Computed values

At the DFT (PBEsol) level, a sheet of Sn2S2TeSe (remark: doubtful: the cell and its end members may not have kept one structure) shows an E<sub>mix</sub> (reference: SnSSe and SnSTe sheets of the same type) of 4.177 meV/atom.

According to DFT-LDA, a sheet of Sn4S4Te3Se (remark: doubtful: it includes the strain energy of another functional's geometry) has an E<sub>mix</sub> (reference: SnSSe and SnSTe sheets of the same type) of 4.053 meV/atom.